monoclinic VSn3S3Se5 (Pm, monoclinic) | optPBE-vdW | net spin moment: 0.06 μB per atom